1. Ca₃Ta₂O₈ [No. 15]: r2SCAN stiffness coefficient c44 48.7 GPa, stiffness coefficient c55 65.7 GPa, stiffness coefficient c66 45.9 GPa, stiffness coefficient c15 -23.8 GPa, stiffness coefficient c25 18.5 GPa, stiffness coefficient c35 -1.5 GPa
2. GaGeBr3 [Cmcm]: r2SCAN+rVV10 me* 0.40 m₀